GGA-PBEsol run on Na3AgBr3I (space group Cm) finished: ⟨ε_∞⟩ = 2.863, zero-frequency electronic refractive index (directional average) = 1.692
r²SCAN+D3(BJ)-ATM run on Sr4TiSnO8 (space group C2/m) finished: ⟨ε_∞⟩ = 4.003, zero-frequency electronic refractive index (directional average) = 2.001
r²SCAN+D3(BJ)-ATM run on ScGaZnO4 (space group R3m), under biaxial strain of +1.5% in the (0001) plane, other dimensions fixed finished: ⟨ε_∞⟩ = 4.079, zero-frequency electronic refractive index (directional average) = 2.019, birefringence Δn (n_e − n_o) = -0.030
r²SCAN run on Mg2STe (space group I-42d) finished: ⟨ε_∞⟩ = 4.512, zero-frequency electronic refractive index (directional average) = 2.124, birefringence Δn (n_e − n_o) = 0.006
AM05 run on Li2ClI (space group I-42d) finished: ⟨ε_∞⟩ = 2.919, zero-frequency electronic refractive index (directional average) = 1.708, birefringence Δn (n_e − n_o) = 0.009
GGA-PBEsol run on ScInZn2Rh2O8 (space group C2/m) (remark: doubtful) finished: ⟨ε_∞⟩ = 6.202, zero-frequency electronic refractive index (directional average) = 2.490
GGA-PBEsol run on Na3Ca3P2Sb (space group P-62m), at the lattice parameters of Na3Sr3P2Sb (remark: doubtful) finished: ⟨ε_∞⟩ = 9.271, zero-frequency electronic refractive index (directional average) = 3.045
r²SCAN+D3(BJ) run on NaAsS2 (space group Cc) finished: ⟨ε_∞⟩ = 5.085, zero-frequency electronic refractive index (directional average) = 2.255